{"formula": "ZrHfS₂Te₂", "sg": "C2/m", "xc": "HSE06+D3(BJ)", "remark": "doubtful: it includes the strain energy of another functional's geometry", "ΔEf [eV/atom]": -1.39}
{"formula": "Sn2PbSi3C4Ge2", "sg": "P1", "xc": "r2SCAN meta-GGA", "ΔEf [eV/atom]": 0.60}
{"formula": "tetragonal calcium chloride", "xc": "vdW-DF", "ΔEf [eV/atom]": -2.76, "experiment": "CaCl2 (Pnnm): formation enthalpy -2.748 eV/atom (298 K)"}
{"formula": "Ba2La4Sb3O2", "sg": "I4/mmm", "xc": "HSE06 hybrid DFT", "remark": "doubtful: it includes the strain energy of another functional's geometry", "ΔEf [eV/atom]": -1.90}
{"formula": "Zn₂SrK₂S₄", "sg": "C2/m", "xc": "r2SCAN+D3(BJ)-ATM", "ΔEf [eV/atom]": -1.51}
{"formula": "FeMnYSi₂", "sg": "I4̄m2", "xc": "DFT (PBEsol)", "ΔEf [eV/atom]": -0.72}
{"formula": "ScY₃La₂Te₆", "sg": "C2/m", "xc": "DFT (PBEsol)", "ΔEf [eV/atom]": -1.40}
{"formula": "SnZnRh", "sg": "F4̄3m", "xc": "r2SCAN meta-GGA", "ΔEf [eV/atom]": -0.33}
{"formula": "Sc₄N₂Se₃", "sg": "C2/m", "xc": "PET-OMAD-S (machine-learned potential)", "ΔEf [eV/atom]": -1.81}
{"formula": "Rb4I3BrF4", "sg": "Amm2", "xc": "DFT (PBEsol)", "ΔEf [eV/atom]": -1.89}
{"formula": "Fe4Rh5Zn", "sg": "P4/mmm", "xc": "HSE06 hybrid DFT", "remark": "doubtful: it includes the strain energy of another functional's geometry", "ΔEf [eV/atom]": -0.60}
{"formula": "Pb₅Ba₃", "sg": "Cmcm", "xc": "SG4", "remark": "doubtful: it includes the strain energy of another functional's geometry", "ΔEf [eV/atom]": -0.52}